DFT results

When an In atom (bonded to 5 O at 2.05 to 2.24 Å) (the lower in coupling of 2 such) in a-InGaZnO4 at a low density of 4.75 g/cm³ (no defects, quench #3) is calculated with r2SCAN with semicore states (remark: such values missed their lab check, which had only other elements; a learned potential made the glass), the quadrupole coupling C_Q of ¹¹⁵In is -229 MHz.